Simulation summary

| formula | space group | theory | electronic permittivity | refractive index | birefringence | reflectance below the gap | electronic polarisability [Å³ per formula unit] |
|---|---|---|---|---|---|---|---|
| AgAl₅Se₈ | P-42m | HSE | 5.51 | 2.35 | 0.003 | 0.162 | 49.1 |
| LaGaTiO₅ | C2/c | HSE | 4.33 | 2.08 | 0.068 | 0.123 | 12.8 |